Computed values

compound & case & theory & remark & r(Ru···O) of the scissile bond in the transition structure [angstrom] & net Bader charge on the adsorbate in the activated complex [e] & ZPE(TS) − ZPE(reactant state) [eV] \\
\hline
RuOF4* → RuF4* + O* on Ru(0001) precovered with 4.9 C2H5/nm² & periodic surface cell of 1.02 square nanometres & rev-vdW-DF2 & the layer has a lower arrangement that the search missed; the saddle has no imaginary mode on a rigid slab; the search may have missed a lower arrangement of the layer & 2.75 & -2.07 & -0.01 \\